| Crystal | Case | Method | Remark | Initial-state O 1s core-level binding energy shift relative to the O average in the defect-free film [eV] | Initial-state ΔBE(O 1s) vs. the same atom without the defect [eV] |
|---|---|---|---|---|---|
| low-density non-crystalline InGaZnO4 (mass density 4.75 g/cm³) | O atom (bonded to 1 In, 1 Ga and 1 Zn; 3.06 Å from the defect) at an O vacancy (charge 0; the missing O was bonded to 2 In and 1 Ga; nearest metals In at 1.7 Å, Ga at 1.7 Å, In at 1.8 Å, Zn at 3.4 Å and In at 3.8 Å) | r2SCAN meta-GGA | not checked against measurements; a learned potential made the glass; with the core hole its sign may differ | -0.71 | -0.09 |